With r2SCAN, we obtain for Zn7Be8NiS16 [P1] (remark: the magnetic order is undecided) a maximum local moment m_max of 1.39 Bohr magnetons, a saturation magnetisation μ_0M_s of 0.04 T and an energy advantage of parallel spin alignment over the best alternative arrangement of -2 meV per magnetic atom.

Calculations on monoclinic CuNb2O6 [P2_1/c] with HSE06 yield a maximum local moment m_max of 0.77 Bohr magnetons, a saturation magnetisation μ_0M_s of 0.00 T and an energy advantage of parallel spin alignment over the best alternative arrangement of -2 meV per magnetic atom.

With r2SCAN+rVV10, we obtain for SrLaO [C2/m] (remark: the magnetic order is undecided) a maximum local moment m_max of 0.09 Bohr magnetons, a saturation magnetisation μ_0M_s of 0.00 T and an unsigned degree of spin polarisation at EF of 46 %.

With OFR2, we obtain for Ti6Al2C [Fm-3m] (remark: the magnetic order is undecided) a maximum local moment m_max of 0.18 Bohr magnetons, a saturation magnetisation μ_0M_s of 0.17 T and an unsigned degree of spin polarisation at EF of 77 %.